Calculated properties

| compound | symmetry | case | method | remark | result |
|---|---|---|---|---|---|
| decomposition step of surface-bound cyclic C(CH$_{2}$CH$_{3}$)CH(O)CHCHCH to cyclic C(CHCH$_{3}$)CH(O)CHCHCH plus adsorbed H on Rh(100) | - | - | r2SCAN+rVV10//rev-vdW-DF2 | the same calculation in rev-vdW-DF2 missed its lab check | E$_{a}$ from the adsorbed reactant 0.46 eV |
| Cu2Al3 | P-3m1 | free-standing 1.16 nm diameter [2-1-10] nanowire, 30 atoms per repeat, as Al18Cu12 | r2SCAN meta-GGA | - | bond deficit of the ideal cut normalised to the bulk bond count (r$_{cut}$ = 3 Å) 20 %; share of atoms with fewer nearest neighbours than in the bulk (ideal cut) 67 % |